1. cubic Y2O3 (Ia-3), interstitial Pt: DD-RSH-CAM (remark: a lower state may be missing; spin-orbit coupling matters here, and is left out; less sure for a partly filled d or f shell; the host's gap may be too wide; this method missed its lab check) (4+/2+) defect level above the top of the valence band 2.51 eV, (4+/2+) defect level below the bottom of the conduction band 4.57 eV, (2+/0) defect level above the top of the valence band 3.42 eV, (2+/0) defect level below the bottom of the conduction band 3.66 eV, (0/2−) defect level above the top of the valence band 5.12 eV, (0/2−) defect level below the bottom of the conduction band 1.96 eV
2. F interstitial in amorphous Ga-Zn-O (Ga:Zn = 1:1), site of a twofold-coordinated fluoride anion at charge -1, F–Ga and F–Zn distances of 1.89 and 2.07 Å respectively, Fermi energy at the conduction band edge, with respect to ½F2: hybrid DFT (HSE06) (remark: a learned potential made the glass; not checked against measurements; one site in one model) charged-state formation energy (q = -1) -3.44 eV
3. α-Al2O3 (R-3c), Fe on Al's site, charge +2, spin 3/2, about C3 symmetry, nucleus: O with 4 Al at 1.84 to 2.00 Å, 3.51 Å from the atom with the most spin, mean of 3 alike: hybrid DFT (HSE06) oxygen-17 hyperfine interaction tensor eigenvalue closest to zero -0.17 MHz, ¹⁷O principal hyperfine coupling constant (middle by magnitude) -0.23 MHz, ¹⁷O A-tensor eigenvalue of largest magnitude -1.73 MHz, core correction A_1c to the ¹⁷O Fermi-contact hyperfine coupling 0.27 MHz
4. the gas-phase reaction CH3C(CH2)CH3 → CH3CCH2 + CH3: a collision-limit estimate on r²SCAN-D4//PBE0-D3(BJ) with Lindemann falloff (remark: not checked against measurements) log10 of the upper-bound first-order rate constant (s⁻¹) at 300 °C under 100 Pa of N2 -15.0
5. gaseous MoCpH⁻, sextet, anion of: (cyclopentadienyl)hydridomolybdenum: PBE0-D3(BJ)//ωB97X-D3(BJ) relative electronic energy of the doublet (sextet = 0) 0.39 eV, electronic energy gap (quartet minus sextet) 0.44 eV
6. the gas-phase dissociative ionization e⁻ + PO2Br → POBr + O⁺ + 2 e⁻: ωB97M-V//ωB97X-D3(BJ) (remark: not checked against measurements) thermochemical threshold at 0 K 18.61 eV
7. Ir(111)-(2×2) with 0.25 ML of O in fcc sites, C atom (in CO; bonded to O, and to Ir of the surface; one of 2 alike) of reacted W(CO)6 (split into C4O4W (on Ir and O) and 2 × CO (on Ir)), 0.98 nm⁻² coverage: RPBE ΔSCF on r²SCAN+rVV10 geometries (remark: its lab check passed, but had no case like this; other products may be lower) BE(C 1s) relative to the Fermi edge with single-line experimental calibration 285.92 eV
8. amorphous mixed oxide of indium, gallium and zinc in the atomic proportions 4:2:3, Ga atom (neighbours O at 1.81, 1.84 and 1.85 Å; H at 1.63 Å; nearest metal Zn at 2.79 Å; 1.63 Å from the defect) at an O vacancy holding one H (charge +1; as H on metal; the missing O was bonded to 1 In, 1 Ga and 1 Zn; nearest metals Ga at 1.8 Å, In at 2.1 Å, Zn at 2.4 Å, In at 3.2 Å and Zn at 3.3 Å): LAK ΔSCF on r²SCAN geometries (remark: not checked against measurements; a learned potential made the glass; without the cell's charged background, about 0.2 eV higher per unit of positive charge) Ga 2p XPS binding energy shift vs. the mean over Ga atoms in the defect-free film 0.55 eV